First-principles data

formula, symmetry, functional, valence-band spin splitting Δv [meV], linear spin-splitting coefficient for holes [eV Å], CB spin splitting [meV], CB spin-splitting coefficient α [eV Å]
C₁₂H₁₆CaCl₂N₄O₄, C2/c, r2SCAN + SOC, 0.00, 0.00, 0.00, 0.00